Computed values

Within transition-state theory on HSE06-D3(BJ)//r2SCAN+rVV10, the reaction HfCl4 → HfCl4 (which only trades Cl with the surface, and is left with no bond to it) on Si(100) (2×1) reconstructed surface with every dimer atom capped by one Cl (1.18 nm² periodic slab, gas held at 10 Pa) (remark: r2SCAN+rVV10 missed its lab check on sticking probabilities) is found to have an Arrhenius activation energy of the reaction from the adsorbed state at 250 °C of 0.80 eV, a decadic logarithm of the rate coefficient in s⁻¹ for reaction out of the adsorbed state at 250 °C of 3.5 and a log10(r$_{fwd}$ / s⁻¹) per site at 250 °C, reverse reaction neglected of -5.3.
Within transition-state theory on optB88-vdW//r2SCAN+rVV10, H2 adsorbed on noncrystalline SiO$_{2}$ having OH at an areal density of 4.1 per nm², plus the surface species produced by O-H* + Ru(PhEt)(Et-chd) → O-Ru(PhEt)(Et-chd·H)* (1.45 nm² supercell) (remark: not checked against measurements; one patch of a glass that a learned potential made; the precursor's own reaction is doubtful; the slab has a lower form) is found to have a log10 k$_{des}$ (k$_{des}$ in s⁻¹) for desorption of the intact molecule at 150 °C of 12.9, a log10 k$_{des}$ (k$_{des}$ in s⁻¹) for desorption of the intact molecule at 250 °C of 12.9, a log10 k$_{des}$ (k$_{des}$ in s⁻¹) for desorption of the intact molecule at 350 °C of 13.0 and a log10 k$_{des}$ (k$_{des}$ in s⁻¹) for desorption of the intact molecule at 450 °C of 12.9.
Within optB88-vdW//r2SCAN+rVV10, the reaction Ru(CO)3(tmm·H)* + H2 → Ru(CO)2(tmm·H)(H2)* + CO on amorphous TiO$_{2}$ substrate (OH density 4.1/nm²) after the Ru(tmm)(CO)$_{3}$ precursor chemisorbs on O-H* without ligand loss to give O-Ru(CO)$_{3}$(tmm·H)* (1.46 nm² supercell) (remark: not checked against measurements; a lower path may exist; one patch of a glass that a learned potential made) is found to have an activation energy from the adsorbed state of 1.51 eV and a ΔE‡ relative to the separated reactants of 1.41 eV.
gaseous WCp⁺ (quintet, cation of: (cyclopentadienyl)tungsten) was studied in B2GP-PLYP-D3(BJ)//ωB97X-D3(BJ) (remark: the singlet is spin-contaminated, so the true gap may differ much; a ground state's spin is unsure; the ion may have a lower form), where its electronic energy of the S = 0 state relative to the S = 2 state equals 0.13 eV.
a free-standing (11-20) film of 10 cation layers cut from wurtzite (P63mc) ZnO (bare) was studied in r2SCAN+rVV10 (remark: not checked against measurements; the k-mesh can miss a band edge), where its ionisation energy I (mean of top and bottom faces) equals 6.25 eV, its electron affinity averaged over both surfaces equals 4.81 eV and its theoretical energy gap (counting any surface states) equals 1.45 eV.
Within HSE06 on r2SCAN geometries, an In atom (bonded to 6 O; 3.15 Å from the defect) at interstitial H (charge +1; as a hydroxyl; nearest metals In at 2.5 Å, In at 2.7 Å, Zn at 2.7 Å, In at 2.9 Å and In at 3.1 Å) in amorphous 10:1:1 indium-gallium-zinc oxide (remark: such values missed their lab check, which had only other elements; a learned potential made the glass; the sign means little, as η is near 1) is found to have a C_Q(¹¹⁵In) of -197 MHz.
Within r2SCAN + T-matrix and Boltzmann transport, In on Sn's site in rutile SnO2 (space group P42/mnm) (charge -1, no free-carrier scattering, 1e20 defects/cm³) (remark: this method missed its lab check on dopants that give free carriers; the defect's scattering is probably a little low) is found to have a 300 K lattice thermal conductivity k$_{⊥c}$ of 38.2 W m⁻¹ K⁻¹ and a phonon thermal conductivity parallel to the c-axis at T = 300 K of 55.9 W m⁻¹ K⁻¹.
Within optB86b-vdW, a 5-layer stack of BN in Ab Ca Ac Ba Ab stacking (bottom-up stacking notation, uppercase anions) (remark: not checked against measurements) is found to have a site-averaged electrostatic potential difference φ_2 − φ_1 (layers indexed bottom to top) of -114.6 mV, a site-averaged electrostatic potential difference φ_3 − φ_2 (layers indexed bottom to top) of -5.9 mV, a site-averaged electrostatic potential difference φ_4 − φ_3 (layers indexed bottom to top) of -141.8 mV and a site-averaged electrostatic potential difference φ_5 − φ_4 (layers indexed bottom to top) of -26.0 mV.